DFT results

When Y8IrAg2 (C2/m) is calculated with r²SCAN, the bulk modulus is 58 GPa.
When CsKPdF6 (P3m1) is calculated with r²SCAN, the mean Bader basin volume (Cs) is 31.8 Å³, the mean Bader basin volume (K) is 21.2 Å³, the mean Bader basin volume (Pd) is 10.3 Å³ and the mean Bader basin volume (F) is 15.5 Å³.
We ran r2SCAN+rVV10 on Cs3AuSe2 (R-3c) and found that its energy above hull is 0.0 meV/atom, its cohesive energy is 3.05 eV/atom, its density is 4.84 g/cm³ and its formation energy with spin-orbit coupling is -1.118 eV/atom.
We ran r²SCAN on FeRhAl2 (P4/mmm) and found that its permittivity at 633 nm (ε1) is -8.5 and its permittivity at 633 nm (ε2) is 17.
We ran r²SCAN on RhRuO4 (P2_1/c) and found that its magnetic moment is 0.00 μB per atom.
We ran r2SCAN+rVV10 on Rb2TlAgBr6 (P2_1/c) and found that its field gradient Vzz (Rb) is 1.48 ×10²¹ V/m², its field gradient's asymmetry (Rb) is 0.21, its quadrupole coupling size (Rb) is 4.78 MHz, its highest NQR line (Rb) is 2.41 MHz, its field gradient Vzz (Tl) is 5.90 ×10²¹ V/m² and its field gradient's asymmetry (Tl) is 0.08.
When C12H14N2O4SZn (P-1) is calculated with r2SCAN+rVV10, the field gradient Vzz (Zn) is -3.05 ×10²¹ V/m², the field gradient's asymmetry (Zn) is 0.39, the quadrupole coupling size (Zn) is 8.99 MHz, the highest NQR line (Zn) is 2.62 MHz, the field gradient Vzz (S) is -21.1 ×10²¹ V/m² and the field gradient's asymmetry (S) is 0.02.
We ran r2SCAN+rVV10 shifted to the HSE06 gap on K2CaMgP2 (Ibam) and found that its refractive index at long wavelengths is 2.37, its electronic permittivity is 5.61, its refractive index at 589 nm is 2.63, its birefringence at long wavelengths is 0.072, its birefringence at 589 nm is 0.105 and its onset of direct absorption at 1 per μm is 2.64 eV.
When C7H11ClCuN2O (P-1) is calculated with HSE06, the calculated band gap is 3.85 eV.
When Zr2Pd2Al (C2/c) is calculated with r²SCAN, the width of hyperbolic range is 0.00 eV and the mean interband ε2 from 800 to 2500 nm is 50.
When BaICl (Pnma) is calculated with r2SCAN+rVV10, the electron effective mass is 0.52 electron masses.
We ran r²SCAN on Hf2NiCu3In2 (P3m1) and found that its nearest neighbours (Cu–Cu) is 2.44 Å, its nearest neighbours (Ni–Cu) is 2.49 Å, its nearest neighbours (Ni–In) is 2.59 Å, its nearest neighbours (Cu–In) is 2.62 Å, its nearest neighbours (Hf–Ni) is 2.64 Å and its nearest neighbours (Hf–Cu) is 2.69 Å.
When C25H34O3 (P1) is calculated with r2SCAN+rVV10, the shear modulus is 5.6 GPa, the Young's modulus is 14.5 GPa, the Poisson ratio is 0.28, the density is 1.24 g/cm³, the hydrostatic bulk modulus is 10.5 GPa and the universal anisotropy index is 1.5.
We ran r2SCAN+U on VP3O9 (P2_12_12_1) and found that its magnetic moment is 0.15 μB per atom.
We ran r2SCAN+rVV10 shifted to the HSE06 gap on GaGeCl (Cmcm) and found that its refractive index at long wavelengths is 2.87, its electronic permittivity is 8.26, its refractive index at 589 nm is 3.09, its birefringence at long wavelengths is 0.926, its birefringence at 589 nm is 1.016 and its onset of direct absorption at 1 per μm is 1.06 eV.
We ran r²SCAN on V6WCr5 (Cmmm) and found that its log moment slope with log volume is 7.18 and its hydrostatic bulk modulus is 125 GPa.